First-principles data

r2SCAN+D3(BJ) gives a V_Pt⁰ center (site 2 of 3) in Pt5PdGe2Si in Cm (supercell size: 27 atoms, reference: pure elements) (remark: doubtful: it includes the strain energy of another functional's geometry) a formation energy of 1.1 eV. HSE06 gives the (010) surface of BaMgF4 in Cmc21 (21.9 Å film) a surface energy of 0.3 J/m². WC gives the (110) face of CoAgCu4 in P4mm (7.3 Å thick) (remark: doubtful) a spin polarisation near the Fermi level of -48.19 %. r2SCAN+SOC predicts that the (11-20) face of Ga3AlN2P2 in R3m (8.8 Å thick) (remark: doubtful: it includes the strain energy of another functional's geometry) has a surface energy of 0.5 J/m². PBEsol+DMFT gives V2Te in P4/nmm a largest lasting moment of a d shell in the paramagnet of 0.361 μB and a largest instantaneous moment of a d shell of 1.973 μB. HSE06 gives the (11-20) face of Co4NiCu in P3m1 (6.1 Å thick) (remark: doubtful: the run may have ended in a false, metastable or unconverged electronic or spin state) a density of states within about 0.2 eV of the Fermi level of 0.195 states/eV per atom, a spin polarisation near the Fermi level of 30.74 % and a largest spin moment on one atom of 2.106 μB. HSE06 predicts that CaFeO2Cl in C2/m (remark: not the ground state) has a magnetic moment of 1.0 μB per atom. r2SCAN gives SrCaCu4Al6 in P6/mmm an energy of mixing from SrCu2Al3 and CaCu2Al3 in the P6/mmm structure of 2.533 meV/atom. PBEsol gives InAl2B2As5 in Cm an elastic Debye temperature of 394.9 K. PBEsol predicts that Zr3TiN4 in Cmmm has a density of states within about 0.4 eV of the Fermi level of 0.362 states/eV per atom. LDA predicts that a P_S center in a sheet of MoSSe (sublattice concentration 1/12) has a net spin moment of the cell of 0.937 μB and a largest spin moment on one atom of 0.138 μB. PBEsol predicts that the (10-11) surface of Pd2Te3 in R-3m (14.3 Å film) has a density of states within about 0.2 eV of the Fermi level of 0.481 states/eV per atom. PBEsol gives a Si_i⁰ center in Ca2Pt3ZnSi4 in P-4m2 (40-site supercell) a density of states within about 0.4 eV of the Fermi level of 0.365 states/eV per atom. PBEsol gives the (110) face of Mg3Pd2In in P4/mmm (8.7 Å thick) a work function of 4.1 eV. rMS-RPBEl predicts that Br substituting for Se in alpha-GeSe in Pnma (1 in 16) (remark: doubtful: it includes the strain energy of another functional's geometry) has a substitution energy of 0.7 eV. SevenNet-0 (machine-learned potential) gives Hf2Ni2Ga in P4/mbm a formation energy of -0.6 eV per atom. PBEsol predicts that a Sn_i⁰ center in Ca2SnSe4 in Cmmm (28-site supercell) has a calculated widest gap near the Fermi level of 0.456 eV and a calculated gap between filled and empty levels of 0.000 eV. r2SCAN+D3(BJ) gives Mg7ReC12 in Cm (far configuration) (remark: doubtful: it includes the strain energy of another functional's geometry) an interaction energy of the pair (negative for attraction) of -2.043 eV. r2SCAN+rVV10 predicts that the (100) face of Gd2S3-type scandium(III) oxide in Pnma (8.4 Å thick) has an electron affinity of 3.6 eV. r2SCAN+SOC gives a Li_Fe center in NaFeH3 in P63/mmc (sublattice concentration 1/6) a density of states within about 0.4 eV of the Fermi level of 0.217 states/eV per atom, a net spin moment of the cell of 8.998 μB, a largest spin moment on one atom of 3.293 μB and a largest orbital moment on one atom, in size of 0.271 μB. PBEsol predicts that AlVO4 in Cmcm has a static dielectric constant of 9. HISS predicts that Cr5Mn in C2/m has a calculated band gap of 0.0 eV. HSE06 gives the (11-20) face of Ta2RuNiSi2 in R3m (6.1 Å thick) a work function of 4.4 eV. HSE06+D3(BJ) predicts that a 2D slab of ScIBr in P21/m (4-layer) has a calculated band gap of 0.0 eV.